H at an interstitial site in amorphous In-Sn-Zn oxide (In:Sn:Zn = 3:1:2 at. ratio) by HISS (remark: a learned potential made the glass; not checked against measurements; some of its traps are shallow in r2SCAN, and may ionise in a larger cell) -> σ of ε(+1/-1) over sites 0.17 eV, SD of the (+1/-1) CTL over sites, with any downhill hop taken in both charge states 0.15 eV
single H substituting for one O in amorphous In–W oxide of composition In:W = 5:1 by HISS (remark: a learned potential made the glass; not checked against measurements; single trapped electrons weren't searched, and may be lower in hybrids; some of its traps are shallow in r2SCAN, and may ionise in a larger cell) -> σ of ε(+1/-1) over sites 0.19 eV, SD of the (+1/-1) CTL over sites, with any downhill hop taken in both charge states 0.23 eV
interstitial H in amorphous In-Y oxide (In:Y = 5:1) by HSE06 (relaxed in HSE06) (remark: a learned potential made the glass; not checked against measurements; the RPA puts such levels lower in energy; some of its traps are shallow in r2SCAN, and may ionise in a larger cell) -> σ of ε(+1/-1) over sites 0.20 eV, SD of the (+1/-1) CTL over sites, with any downhill hop taken in both charge states 0.20 eV
interstitial hydrogen in amorphous tin zinc oxide (Sn:Zn = 1:1) by HSE06 (relaxed in HSE06) (remark: a learned potential made the glass; not checked against measurements; the RPA puts such levels lower in energy) -> intersite standard deviation of the (+1/-1) level position (hydride centres only in the -1 state) 0.18 eV
an O vacancy holding one H in amorphous In-Sn oxide (In:Sn = 9:1) by HISS (remark: a learned potential made the glass; not checked against measurements; some of its traps are shallow in r2SCAN, and may ionise in a larger cell; leaves out sites that trap nothing; at some sites another trap is over 1 eV lower) -> σ of ε(+1/-1) over sites 0.48 eV, SD of the (+1/-1) CTL over sites, with any downhill hop taken in both charge states 0.52 eV
O at an interstitial site in amorphous In-Ga-Zn oxide (In:Ga:Zn = 4:1:1 at. ratio) by HSE06 (relaxed in HSE06) (remark: a learned potential made the glass; not checked against measurements, and a related check on crystals missed) -> σ of ε(0/-2) over sites 0.20 eV, σ of ε(0/-1) over sites 0.30 eV, σ of ε(-1/-2) over sites 0.20 eV, standard deviation of ε(0/-2) − E_VBM across sites 0.19 eV, standard deviation of ε(0/-1) − E_VBM across sites 0.30 eV, standard deviation of ε(-1/-2) − E_VBM across sites 0.20 eV